[r2SCAN+D3(BJ)-ATM+SOC] RuMoTi2 (space group P4/mmm), C_i (q = 0) defect, calculated in a cell of 32 atoms: average DOS within approximately ±0.4 eV of the Fermi level = 0.718 states/eV per atom
[BEEF-vdW] GaIn2Co4Ru (space group I4mm): average DOS within approximately ±0.4 eV of the Fermi level = 0.842 states/eV per atom, spin polarisation near the Fermi level = -20.48 %, maximum local spin moment = 1.391 μ_B